[rev-vdW-DF2] Sb_3 on hydroxylated monoclinic HfO2(-111), terminal OH density 2.3 nm⁻², bridging OH density 2.3 nm⁻², unreacted adsorbed state (remark: the same calculation in r2SCAN+rVV10 missed its lab check): energy of the heaped or upright form less the flat-lying form = 0.02 eV
[transition-state theory on rev-vdW-DF2//r²SCAN+rVV10] Ge(110) with a monolayer of H (one on each outermost Ge atom), etch step (*Ge)(*GeH)2Ge• + CF4(g) → (*Ge)(*GeH)2GeF + CF3(g) (the dangling bond taking F from CF4), in-plane cell area of 1.36 nm² (remark: r2SCAN+rVV10 missed its lab check on barriers; semilocal DFT tends to lower or remove radicals' barriers): log10 of the rate of crossing the barrier in s⁻¹ (from the gas at 1 Torr, per free site, 25 °C) = -15.8, log10 of the rate of crossing the barrier in s⁻¹ (from the gas at 1 Torr, per free site, 250 °C) = -7.5, log10 of the rate of crossing the barrier in s⁻¹ (from the gas at 1 Torr, per free site, 600 °C) = -2.8, log10 of the rate constant of crossing the barrier in s⁻¹ (from the adsorbed state, 25 °C) = -7.5
[RPBE] cobalt (P63/mmc, #194), interstitial He atom at a prismatic edge dislocation with b = 1/3⟨11-20⟩, b = 1/3⟨11-20⟩, line direction [0001], slip plane (1-100), one defect per 8.2 Å of dislocation line (remark: the same calculation in r2SCAN missed its lab check in other metals; an electronic state is unsure): binding energy to the dislocation (positive if they attract) = 1.56 eV
[PBEsol ΔSCF on r²SCAN+rVV10 geometries] hydroxylated m-ZrO2(-111) at a bridging OH coverage of 4.5 nm⁻², surface Zr atom (bonded to 6 O, and to Cl of the adsorbate; 1.5 Å below the adsorbate-free surface's top heavy atom) beside intact adsorbed SiH2Cl2, at a coverage of 0.75/nm² (remark: its lab check passed, but had no case like this; its calibration, in a metal, may not carry over; at best metastable, as a reacted form is lower; a bond of the surface opens; less sure for a transition metal in a compound): core-level Zr 3d5/2 binding energy (from the vacuum level of the adsorbate-free surface, calibrated to one measured line) = 185.90 eV
[HSE06 ΔSCF on r²SCAN geometries] diamond cubic silicon, (Li_i–Au_Si) defect complex, charge -2, atom: Si with 3 Si at 2.33 to 2.36 Å, 1 Au at 2.40 Å and 1 Li at 2.69 Å, 2.4 Å from the defect (remark: such values missed their lab check; one k-point can split like atoms by about 0.3 eV; the frozen core may make Si's shifts 10 to 20% too large): core-level Si 2p binding-energy shift (relative to the perfect crystal) = -1.15 eV
[DFT-HSE06] ceria (CeO2) (Fm-3m), interstitial Ag (remark: a lower state may be missing; less sure for a partly filled d or f shell; r2SCAN misplaces the host's 4f levels; a charge may not be stable; the host's gap may be too narrow; this method missed its lab check): transition level above valence band (+3/+2) = 0.92 eV, transition level below conduction band (+3/+2) = 2.71 eV, transition level above valence band (+2/+1) = 0.95 eV, transition level below conduction band (+2/+1) = 2.67 eV
[r²SCAN on HSE06 geometries] wurtzite gallium nitride, (O_N–Li_Ga) defect complex, charge 0, spin 1/2, about Cs symmetry, nucleus: Ga with 4 N at 1.94 to 1.95 Å, 4.38 Å from the atom with the most spin, mean of 2 alike: quadrupole coupling eQVzz/h of ⁶⁹Ga = 1.69 MHz, net spin on the atom (in its Voronoi cell) = 0.001 electrons
[DFT-HSE06] W substituting for Hf near the a-HfO2/a-SiO2 interface, layer: amorphous HfO2, distance from interface 2: 0.3 Å, bonded atoms: 7 O (remark: one site in one model): net spin moment (charge state -1) = 1 μB, length of the W atom's shortest bond, to O (charge state -1) = 1.903 Å, intrinsic atomic orbital (IAO) charge of the W atom (charge state -1) = 1.32 e, largest Hirshfeld spin of one atom, on W (charge state -1) = 0.81 μB
[DD-PBE0 on r²SCAN+rVV10 geometries] perovskite-type CaTiO3 co-doped on the Ca sublattice with 1 La and 1 Na per 8 formula units, min-energy config. found, stress = 0, SG Pm (remark: not checked against measurements): calculated band gap = 3.90 eV
[DFT-HSE06] β-silicon nitride, (Ti_Si–P_Si) defect complex, charge 0, spin 1/2, about C1 symmetry, nucleus: N with 3 Si at 1.74 to 1.76 Å, 3.16 Å from the atom with the most spin: net p spin on the atom (in its PAW sphere) = 0.005 electrons
[rev-vdW-DF2] Al(C2H5)I adsorbed on Al/Cu-terminated η2-CuAl(001) (axes b < c < a) (remark: this method missed its lab check): formation energy (against Al(s), CH4(g), HI(g) and H2(g)) = -0.86 eV
[DFT-HSE06] Ga vacancy near the interface of Si3N4 on polar Al0.25Ga0.75N, 3.9 Å deep in Al0.25Ga0.75N from interface 2, the N-polar (000-1) face of Al0.25Ga0.75N in contact with Si3N4, 4-fold N coordinated (remark: one site in one model; this method missed its lab check): isotropic N-14 hyperfine coupling of the atom with the most spin (charge state 0) = 11.6 MHz
[LAK on r²SCAN geometries] amorphous In-Zn-O with In:Zn = 1:5, O atom (bonded to 1 In and 2 Zn; 1.76 Å from the defect) at interstitial H (charge +1; as a hydroxyl; nearest metals Zn at 2.2 Å, Zn at 2.4 Å, Zn at 2.4 Å, Zn at 2.7 Å and In at 2.7 Å) (remark: such values missed their lab check; a learned potential made the glass; includes a lasting rearrangement of the glass): quadrupole coupling C_Q of ¹⁷O = 3.50 MHz
[RPBE] Co substituting for Si at the coincidence interface of tetragonal WSi2(110) with Si-terminated 3C-SiC(111), one solute atom per 0.71 nm², matched at 4:9 surface cells, rotated by 0.2°, SiC strained by -1.7% and -2.5% (remark: the same calculation in r2SCAN missed its lab check; an idealized interface, with no sites tried inside the SiC; includes a transfer of charge that parted faces wouldn't have): Rice-Wang change in the work of separation per solute atom (negative if embrittling) (solute on the SiC fracture surface) = 0.97 eV
[DFT-r2SCAN] wurtzite AlN (P63mc), Si on Al's site next to a vacancy of Al, charge 0, C1 symmetry, local vibrational mode: the only one, mainly a stretch of N-Si: harmonic wavenumber = 970 cm-1, harmonic wavenumber (³⁰Si in place of ²⁸Si at the defect's Si) = 963 cm-1, harmonic wavenumber (¹⁵N in place of ¹⁴N at an N 1.69 Å from the defect's Si) = 948 cm-1
[ωB97M-V with measured sublimation enthalpies and rev-vdW-DF2's formation energy of the solid] reaction Sc(Me-amd)Cp2(g) + 3 AlH3(N(CH3)3)(g) → Al3Sc(s) + 30/11 CpH(g) + 24/11 N(CH3)3(g) + 31/11 HCN(g) + 89/11 H2(g), Me-amd: N,N'-dimethylacetamidinate (remark: this method missed its lab check): reaction enthalpy at 298 K = 8.23 eV
[transition-state theory with Eckart tunneling on PBE0-D3(BJ)//ωB97X-D3(BJ)] gas-phase protolysis Ru(Me-amd)2(CO)2 + N2H4 → Ru(Me-amd)(NH2NH)(CO)2 + HMe-amd, HMe-amd: N,N'-dimethylacetamidine, Me-amd: N,N'-dimethylacetamidinate (remark: the same calculation in ωB97M-V missed its lab check on rates; overstated, as the saddle lies below the reactants): log10 of the rate constant in cm³ molecule⁻¹ s⁻¹ (100 °C, high-pressure limit) = -15.8, log10 of the rate constant in cm³ molecule⁻¹ s⁻¹ (200 °C, high-pressure limit) = -14.1, log10 of the rate constant in cm³ molecule⁻¹ s⁻¹ (300 °C, high-pressure limit) = -13.4, log10 of the rate constant in cm³ molecule⁻¹ s⁻¹ (400 °C, high-pressure limit) = -13.5
[r²SCAN + Kubo-Greenwood on PBEsol geometries] CoSi2 (Fm-3m), randomly placed interstitial C atoms, 12.1 per 100 lattice sites, begun on the site that a DFT search chose, begun with parallel moments, atoms at rest, averaged over directions, two spin channels in parallel (remark: not checked against measurements; the interstitials may not be on their most stable site; another site could change it twofold or more; many defects may have changed form on relaxing; some light atoms bonded to each other; not fully relaxed; this functional tends to overestimate metals' moments): residual resistivity = 150 μΩ cm, residual resistivity per defect concentration = 12 μΩ cm per % of sites
[harmonic transition-state theory on optB88-vdW//rev-vdW-DF2] AlI* dissociation to Al* + I* on P-precovered (7.9 nm⁻²) Al/Rh-terminated RhAl(110), A = 1.01 nm² (remark: the same calculation in rev-vdW-DF2 missed its lab check on clean surfaces' barriers; the surface itself rearranges; the layer rearranges into a lower form than its reference; the layer has a lower arrangement that the search missed; counts from the reactant's rearranged layer; the search may have missed a lower arrangement of the layer): log10 of the forward rate constant in s⁻¹ (200 °C) = -2.9, log10 of the forward rate constant in s⁻¹ (300 °C) = -0.2, log10 of the forward rate constant in s⁻¹ (400 °C) = 1.6
[PBEsol on r²SCAN geometries] Ni2Al3 (P-3m1, #164), La_Ni (remark: not checked against measurements): solution energy (against bulk La and bulk Ni) = 2.97 eV
[RPBE//r²SCAN+rVV10] otherwise clean GaSb(110) surface, reaction In(CH3)2* → InCH3* + CH3* (decomposition of an adsorbed fragment; the group's CH3 moves to a surface Ga atom that is three or more bonds from its site, and its In atom bonds to a surface Ga atom that is bonded to its site) at two bonded surface atoms (Ga-CH3 and Sb-In(CH3)2), surface supercell of 1.58 nm² (remark: r2SCAN+rVV10 missed its lab check on barriers; the surface rearranged as it relaxed): activation barrier = 0.81 eV, reverse barrier = 0.83 eV
[DFT-r2SCAN] amorphous Ga-Zn-O with Ga:Zn = 1:2, 11 O atoms (those within 4 Å of the defect) at an O vacancy (charge 0; the missing O was bonded to 1 Ga and 3 Zn; nearest metals Zn at 1.4 Å, Zn at 1.8 Å, Zn at 1.8 Å, Ga at 3.2 Å and Zn at 3.2 Å) (remark: not checked against measurements; a learned potential made the glass; includes a lasting rearrangement of the glass): mean initial-state O 1s binding-energy shift (relative to the same atoms without the defect) = 0.09 eV
[PBE0-D3(BJ)/SMD//B3LYP-D4] aqueous oxidation of the Si-P bond of Si(OH)3-PH2 (a cluster model of phosphorus-doped silicon) by peracetic acid, 3 addl. explicit H2O, 1 M etchant, alt. path (not lowest found), stepwise oxidation (remark: this method missed its lab check): Gibbs energy barrier at 25 °C (largest rise from the reactants or any minimum reached first) = 69.7 kJ/mol
[harmonic transition-state theory on rev-vdW-DF2] the reaction TiCpCl3* + SiH3* → TiCpCl2* + SiH3Cl* on Si/Ti-terminated Ti5Si3(0001) (remark: this method missed its lab check on barriers; the program warned about an electronic state; an adsorbate's ring lies on the surface, and has nearly left its metal): log10 of the backward rate constant in s⁻¹ (300 °C, per site at unit coverages) = -16.4
[RPBE on r²SCAN geometries] Ga-for-Ru substitution in amorphous Ru70Ta30, mean across local environments, one per site (remark: the same calculation in r2SCAN missed its lab check; a learned potential made the glass; sites were chosen for an easy hop of the host's atom): activation energy of the vacancy hop relative to Ru's own (barrier difference less binding) = -0.51 eV
[transition-state theory with Eckart tunneling on ωB97M-V//ωB97X-D3(BJ)] the gas-phase protolysis MoH2(EtCp)2 + CH3OH → MoH(CH3O)(EtCp)2 + H2 (remark: this method missed its lab check on rates): log10 of the reaction probability per collision (100 °C, high-pressure limit) = -36.8, log10 of the reaction probability per collision (200 °C, high-pressure limit) = -30.3, log10 of the reaction probability per collision (300 °C, high-pressure limit) = -25.9, log10 of the reaction probability per collision (400 °C, high-pressure limit) = -22.9
[DFT-r2SCAN] amorphous In-Ga-O with In:Ga = 1:1, nearest metal to an H on metal at an O vacancy holding one H (charge +1) (remark: such values missed their lab check, which had only other elements; a learned potential made the glass; some sites aren't minima in HSE06; some sites include a lasting rearrangement of the glass): size of the quadrupole coupling C_Q of ¹¹⁵In (mean over 7 sites where that is In) = 252 MHz, size of the quadrupole coupling C_Q of ¹¹⁵In (lowest of 7 sites where that is In) = 205 MHz, size of the quadrupole coupling C_Q of ¹¹⁵In (highest of 7 sites where that is In) = 383 MHz, scatter (1σ) of the size of the quadrupole coupling C_Q of ¹¹⁵In (over 7 sites where that is In) = 65 MHz, size of the quadrupole coupling C_Q of ¹¹⁵In (mean over the 3 sites where it's bonded to 4 O and 1 H) = 222 MHz, size of the quadrupole coupling C_Q of ¹¹⁵In (mean over the 3 sites where it's bonded to 5 O and 1 H) = 237 MHz
[DD-PBE0 on HSE06 geometries] rutile tin dioxide (P42/mnm, #136), Cd_Sn, charge -1, spin 1/2, about C2h symmetry, nucleus: Sn with 6 O at 1.99 to 2.08 Å, 2.04 Å from the atom with the most spin, mean of 2 alike (remark: the isotropic part lacks core polarization): isotropic ¹¹⁹Sn hyperfine coupling a = 162 MHz, axial ¹¹⁹Sn hyperfine coupling b (A∥ = a + 2b) = 1.00 MHz
[r²SCAN+rVV10] hydroxylated bixbyite In2O3(111), with 3.4 bridging OH per nm², reaction OH* + N2H4 → NHNH2* + H2O (surface group's replacement), 1.78 nm² cell: zero-point correction to the activation barrier (from the adsorbed state) = -0.05 eV, zero-point correction to the transition-state energy (relative to the separated reactants) = 0.04 eV, zero-point correction to the adsorption energy before reaction = 0.10 eV, zero-point correction to the reaction energy (from the separated reactants to the separated products) = -0.03 eV
[r²SCAN ΔSCF on r²SCAN+rVV10 geometries] clean NiSi(010) (Pnma setting, b the shortest axis), N atom (bonded to 2 C and Ta, and to Ni of the surface) of intact adsorbed Ta(NMe2)5, at a coverage of 0.44/nm² (remark: its lab check passed, but had no case like this; the thin slab distorts; the surface is metastable, as it has a lower form; at best metastable, as a reacted form is lower): core-level N 1s binding energy (from the Fermi level, calibrated to one measured line) = 398.54 eV
[RPBE on r²SCAN geometries] Ru2Al3 (I4/mmm, #139), Rh_Al, lowest-energy inequivalent site (remark: not checked against measurements): solution energy (against bulk Rh and bulk Al) = 1.66 eV
[HSE06-D3(BJ)//r²SCAN+rVV10] hydroxylated (101) surface of α-cristobalite SiO2 with 4.9 single silanol groups nm⁻², etch step (*O)2SiF2 + HF(g) + NH3(g) → (*O)SiF3 + *OH + NH3(g) (HF breaking the Si-O back bond, with NH3 as the proton's relay; once the site has reacted with 1 HF), cell area 1.63 nm² (remark: not checked against measurements; a proton is already shared or passed in the adsorbed state): co-adsorption energy of both molecules before reaction (negative if bound) = -1.60 eV